First-principles data

Calculations on Hf(cyclo[CCHCHCHCH])CpCl2 adsorbed on Hf/N-terminated HfN(100) with optB88-vdW//rev-vdW-DF2 (remark: the same calculation in rev-vdW-DF2 missed its lab check) yield a formation energy relative to Hf(s), CH4(g), HCl(g) and H2(g) of 3.09 eV. With r2SCAN meta-GGA, we obtain for a neutral vacancy on the Si sublattice in niobium disilicide (space group P6222, No. 180) (element-rich limits at μi = μi(pure element) or where a vacancy formation energy reaches zero, other compounds neglected) (remark: not checked against measurements) a formation energy under Nb-rich conditions of 1.63 eV and a formation energy under Si-rich conditions of 2.43 eV. With HISS, we obtain for substitutional Cl at the O site in low-density amorphous InGaZnO4 (ρ = 4.75 g/cm³) (O site with d(O–Zn) = 2.06 Å and d(O–In) = 2.07, 2.09 Å in the defect-free cell, εF at CBM, μ = ½E(Cl2) and ½E(O2)) (remark: a learned potential made the glass; not checked against measurements; one site in one model; includes a lasting rearrangement of the glass) a formation energy in charge state +1 of 1.47 eV. Calculations on interstitial O near the a-HfO2/a-InGaZnO4 interface (0.0 Å into the amorphous HfO2 from interface 1, bonded to 2 O at charge +2, bonded to 1 Ga + 1 Hf + 1 Zn at charge -2, Fermi level at the VBM of amorphous InGaZnO4, against O2 molecules) with HISS (remark: one site in one model; its depth differs with its charge; not checked against measurements) yield a defect formation energy in charge state +2 of -2.48 eV. Calculations on a Si vacancy near the interface of HfO2/SiO2 on Si(001) (4.4 Å into the Si from interface 1, the upper (001) face of Si against SiO2, at a site bonded to 4 Si, Fermi level at the VBM of Si, against Si) with HSE06 hybrid DFT (remark: one site in one model; the defect moves or rebonds away from this site; not converged with the cell's size; not checked against measurements) yield a defect formation energy in charge state +2 of 3.80 eV. With r2SCAN+rVV10//rev-vdW-DF2, we obtain for HCO adsorbed on the (10-15) surface of ruthenium precovered with 1.2 dmbd per nm² (1.69 nm² cell, dmbd: 2,3-dimethylbutadiene) (remark: the same calculation in rev-vdW-DF2 missed its lab check on clean surfaces) a formation energy E_f with respect to gaseous CH4, H2O and H2 of 0.59 eV. With RPBE//rev-vdW-DF2, we obtain for CH3CH2CH2CH2 adsorbed on Si/Ti-terminated C54-TiSi2(131) (axes a < b < c) (remark: the same calculation in rev-vdW-DF2 missed its lab check) a formation energy relative to CH4(g) and H2(g) of 3.00 eV. With r2SCAN meta-GGA, we obtain for the H interstitial near the Al2O3/4H-SiC(0001) interface (4.6 Å into the amorphous Al2O3 from interface 2, the C face, (000-1), of 4H-SiC against Al2O3, bonded to 1 O at charge +1, bonded to 1 O at charge -1, Fermi level at the VBM of 4H-SiC, against H2 molecules) (remark: one site in one model; includes a wider rearrangement of the stack; involves a charge that breaks a bond of the interface's own; the H stays a proton, with its electrons on the stack's own atoms; its depth differs with its charge; not checked against measurements) a defect formation energy in charge state -1 of 0.29 eV. Calculations on CH3CHCHC on Co/Si-terminated CoSi2(110) with optB88-vdW//rev-vdW-DF2 (remark: the same calculation in rev-vdW-DF2 missed its lab check) yield a formation energy relative to CH4(g) and H2(g) of 3.87 eV. With DD-PBE0, we obtain for the V_O+H complex in a-SnZnO with Sn:Zn = 2:1 (site mean, EF set to the CBM, μ values = ½E(O2) and ½E(H2)) (remark: a learned potential made the glass; not checked against measurements) a formation energy in charge state +1 of 3.05 eV. With DD-PBE0, we obtain for Cl interstitial in amorphous In-Ga-Zn-O (In:Ga:Zn = 1:1:2) (at a site where it rests at charge -1 as a chloride ion, with Cl bonded to Zn at 2.42 Å, Ga at 2.54 Å, Zn at 2.61 Å, Fermi level at the conduction band minimum, against ½Cl2) (remark: a learned potential made the glass; not checked against measurements; one site in one model; includes a lasting rearrangement of the glass) a formation energy in charge state -1 of -1.20 eV. Calculations on atomic C surface species on the Al-terminated (100) face of NiAl with r2SCAN+rVV10//rev-vdW-DF2 (remark: the same calculation in rev-vdW-DF2 missed its lab check) yield a formation energy relative to CH4(g) and H2(g) of 1.08 eV.